Simulation summary

[r2SCAN+U] Cu3TiTa3O11 (C2/c): magnetic moment per atom = 0.0 μ_B/atom
[r²SCAN] full-Heusler Co2MnAs: magnetic moment per atom = 1.5 μ_B/atom
[r²SCAN] Hf5Ta7C8 (R3m): magnetic moment per atom = 0.0 μ_B/atom
[HSE] rock-salt CaTe (Fm-3m): magnetic moment per atom = 0.0 μ_B/atom
[r²SCAN] BeSrK2I4Br2 (C2/c): magnetic moment per atom = 0.0 μ_B/atom
[r²SCAN] Lu3GeS2 (C2/c): magnetic moment per atom = 0.0 μ_B/atom
[r2SCAN+rVV10] Sn20Te9S30Cl20 (P1): magnetic moment per atom = 0.0 μ_B/atom
[GGA-PBEsol] Al6MgLi (Fm-3m): magnetic moment per atom = 0.0 μ_B/atom